CaIr2Sn7 (I4/mmm) was studied in rev-vdW-DF2, where its average DOS within approximately ±0.2 eV of the Fermi level equals 0.412 states/eV per atom.
Within mBEEF, WMo2N (P6_3/mmc) is found to have an average DOS within approximately ±0.2 eV of the Fermi level of 0.687 states/eV per atom.
Within PBEsol, MoSrF6 (R-3) is found to have an average DOS within approximately ±0.2 eV of the Fermi level of 0.962 states/eV per atom, a spin polarization near EF of 100 % and a maximum local spin moment of 1.679 μ_B.
ZrHg2Sb (I-4m2) (-0.8% biaxial strain in the (001) plane) was studied in WC+SOC, where its average DOS within approximately ±0.2 eV of the Fermi level equals 0.525 states/eV per atom and its average Fermi velocity equals 4.250 10⁵ m/s.
NiMnCoFe3 (P4mm) (+1.6% equibiaxial strain in (001)) was studied in rMS-RPBEl, where its average DOS within approximately ±0.2 eV of the Fermi level equals 1.004 states/eV per atom, its spin polarization near EF equals -40.90 % and its maximum local spin moment equals 2.917 μ_B.
Within PBEsol, In4NP2Sb (P3m1) is found to have an average DOS within approximately ±0.2 eV of the Fermi level of 0.139 states/eV per atom.
MnP-type molybdenum monoarsenide (Pnma) was studied in r2SCAN+rVV10, where its average DOS within approximately ±0.2 eV of the Fermi level equals 0.524 states/eV per atom.
PbNiLu (P6_3mc) (external pressure of 4 GPa) was studied in TM, where its average DOS within approximately ±0.2 eV of the Fermi level equals 0.697 states/eV per atom.